amorphous In-Ga-Zn oxide (In:Ga:Zn = 3:2:1), In atom (bonded to 6 O; 3.65 Å from the defect) (the higher in coupling of 2 such) at interstitial H (charge -1; as H on metal; nearest metals Ga at 1.6 Å, Ga at 2.9 Å, In at 3.0 Å, Zn at 3.5 Å and Ga at 3.5 Å) / HSE06 on r²SCAN geometries (remark: such values missed their lab check, which had only other elements; a learned potential made the glass; usually not the lowest form at this charge) / quadrupole coupling C_Q of ¹¹⁵In 220 MHz
amorphous indium gallium zinc oxide with an atomic ratio of In:Ga:Zn = 4:1:1, In atom (bonded to 5 O at 2.07 to 2.21 Å), defect-free, quenched sample 5 / r²SCAN with semicore states (remark: such values missed their lab check, which had only other elements; a learned potential made the glass) / quadrupole coupling C_Q of ¹¹⁵In 265 MHz
amorphous indium zinc oxide with an atomic In:Zn ratio of 1:2, In atom (bonded to 5 O at 2.07 to 2.19 Å), defect-free, quenched sample 3 / r²SCAN with semicore states (remark: such values missed their lab check, which had only other elements; a learned potential made the glass) / quadrupole coupling C_Q of ¹¹⁵In 316 MHz
amorphous indium gallium zinc oxide with an atomic ratio of In:Ga:Zn = 3:1:1, In atom (bonded to 5 O at 2.09 to 2.17 Å) (the higher in coupling of 2 such), defect-free, quenched sample 8 / LAK on r²SCAN geometries (remark: such values missed their lab check, which had only other elements; a learned potential made the glass) / quadrupole coupling C_Q of ¹¹⁵In 234 MHz
amorphous In-Zn oxide (In:Zn = 5:1), In atom (neighbours O at 2.12, 2.14, 2.16, 2.17, 2.19 and 2.28 Å; nearest metal In at 3.13 Å; 2.7 Å from the defect) at interstitial H (charge +1; as a hydroxyl; nearest metals In at 2.6 Å, In at 2.7 Å, In at 2.7 Å, In at 2.8 Å and In at 2.8 Å) / LAK on r²SCAN geometries (remark: such values missed their lab check, which had only other elements; a learned potential made the glass) / quadrupole coupling C_Q of ¹¹⁵In -109 MHz / field-gradient asymmetry η 0.77
amorphous indium zinc oxide with an atomic In:Zn ratio of 1:5, In atom (bonded to 5 O at 2.09 to 2.18 Å), defect-free, quenched sample 5 / r²SCAN with semicore states (remark: such values missed their lab check, which had only other elements; a learned potential made the glass) / quadrupole coupling C_Q of ¹¹⁵In 232 MHz
amorphous In-Ga oxide (In:Ga = 1:2), In atom (bonded to 5 O; 3.90 Å from the defect) at an O vacancy (charge 0; the missing O was bonded to 2 In and 1 Ga; nearest metals Ga at 1.4 Å, In at 2.1 Å, In at 2.5 Å, Ga at 2.9 Å and Ga at 3.3 Å) / r2SCAN meta-GGA (remark: such values missed their lab check, which had only other elements; a learned potential made the glass; the sign means little, as η is near 1) / quadrupole coupling C_Q of ¹¹⁵In -178 MHz / field-gradient asymmetry η 0.98
amorphous indium gallium zinc oxide with an atomic ratio of In:Ga:Zn = 3:1:2, In atom (bonded to 6 O; 3.90 Å from the defect) at an O vacancy (charge +2; the missing O was bonded to 2 In and 1 Zn; nearest metals Zn at 2.2 Å, In at 2.3 Å, In at 2.4 Å, Zn at 2.7 Å and In at 3.0 Å) / LAK on r²SCAN geometries (remark: such values missed their lab check, which had only other elements; a learned potential made the glass; includes a lasting rearrangement of the glass) / quadrupole coupling C_Q of ¹¹⁵In -112 MHz
amorphous InGaZnO4, In atom (bonded to 6 O; 2.66 Å from the defect) at interstitial H (charge +1; as a hydroxyl; nearest metals Zn at 2.6 Å, In at 2.6 Å, Ga at 2.6 Å, In at 2.7 Å and Zn at 2.8 Å) / LAK on r²SCAN geometries (remark: such values missed their lab check, which had only other elements; a learned potential made the glass; includes a lasting rearrangement of the glass; the sign means little, as η is near 1) / quadrupole coupling C_Q of ¹¹⁵In -119 MHz
amorphous indium gallium zinc oxide with an atomic ratio of In:Ga:Zn = 5:1:3, In atom (bonded to 5 O; 3.83 Å from the defect) at an O vacancy holding one H (charge -1; as H on metal; the missing O was bonded to 3 In and 1 Zn; nearest metals In at 1.6 Å, In at 2.0 Å, Zn at 2.1 Å, In at 2.7 Å and In at 3.4 Å) / LAK on r²SCAN geometries (remark: such values missed their lab check, which had only other elements; a learned potential made the glass; it may ionize in a larger cell; metals trap two of the electrons, and in HSE06 such forms are almost never as stable as charge +1) / quadrupole coupling C_Q of ¹¹⁵In -226 MHz
amorphous indium gallium zinc oxide with an atomic ratio of In:Ga:Zn = 2:1:3, In atom (bonded to 6 O; 3.99 Å from the defect) at an O vacancy (charge 0; the missing O was bonded to 1 Ga and 3 Zn; nearest metals Ga at 1.6 Å, Zn at 1.7 Å, Zn at 1.9 Å, Zn at 2.4 Å and Zn at 3.4 Å) / HSE06 on r²SCAN geometries (remark: such values missed their lab check, which had only other elements; a learned potential made the glass) / quadrupole coupling C_Q of ¹¹⁵In 217 MHz
amorphous indium zinc oxide with an atomic In:Zn ratio of 1:3, In atom (bonded to 5 O at 2.09 to 2.20 Å), defect-free, quenched sample 7 / LAK on r²SCAN geometries (remark: such values missed their lab check, which had only other elements; a learned potential made the glass) / quadrupole coupling C_Q of ¹¹⁵In -124 MHz
amorphous In-Ga-Zn oxide (In:Ga:Zn = 1:1:2), In atom (bonded to 6 O; 3.74 Å from the defect) at interstitial H (charge -1; as H on metal; nearest metals Zn at 1.6 Å, In at 1.9 Å, Ga at 2.5 Å, Ga at 3.0 Å and Ga at 3.4 Å) / LAK on r²SCAN geometries (remark: such values missed their lab check, which had only other elements; a learned potential made the glass; usually not the lowest form at this charge; includes a lasting rearrangement of the glass) / quadrupole coupling C_Q of ¹¹⁵In 135 MHz
amorphous indium gallium zinc oxide with an atomic ratio of In:Ga:Zn = 10:1:1, In atom (bonded to 6 O; 2.81 Å from the defect) at interstitial H (charge +1; as a hydroxyl; nearest metals In at 2.8 Å, Zn at 2.8 Å, In at 2.9 Å, Ga at 3.4 Å and In at 3.7 Å) / LAK on r²SCAN geometries (remark: such values missed their lab check, which had only other elements; a learned potential made the glass; includes a lasting rearrangement of the glass) / quadrupole coupling C_Q of ¹¹⁵In -236 MHz
amorphous indium gallium oxide with an atomic In:Ga ratio of 2:1, In atom (bonded to 7 O; to 6 O without the defect; 2.60 Å from the defect) at interstitial H (charge -1; as a hydroxyl; nearest metals In at 2.6 Å, In at 2.6 Å, In at 2.6 Å, Ga at 2.8 Å and In at 2.9 Å) / HSE06 on r²SCAN geometries (remark: such values missed their lab check, which had only other elements; a learned potential made the glass; it may ionize in a larger cell; metals trap two of the electrons, and in HSE06 such forms are almost never as stable as charge +1) / quadrupole coupling C_Q of ¹¹⁵In -155 MHz
amorphous indium zinc oxide with an atomic In:Zn ratio of 2:1, In atom (bonded to 6 O at 2.12 to 2.22 Å), defect-free, quenched sample 4 / LAK on r²SCAN geometries (remark: such values missed their lab check, which had only other elements; a learned potential made the glass) / quadrupole coupling C_Q of ¹¹⁵In 144 MHz